crystal & symmetry & functional & result \\
\hline
Ti3NbAl2N2 & P3m1 & MS1 & formation energy -1.10 eV per atom \\
NaIn3Sb2Te2 & P-4m2 & r2SCAN & electron effective mass 0.07 electron masses \\
TaCo2B4 & Immm & r2SCAN & volume 8.3 Å³ per atom \\
Ag2HfWO6 & R3 & TPSS & formation energy -1.85 eV per atom \\